Q: What does r2SCAN+rVV10 give for one Pb atom on free-standing pristine monolayer 1H-MoSe2 (where it lands)?
A: The QB(Pb) is 0.25 e, the m_Hirshfeld(Pb) is 1.39 μB, the net magnetic moment (spin) is 2 μB and the minimum Pb–Se separation is 2.75 Å.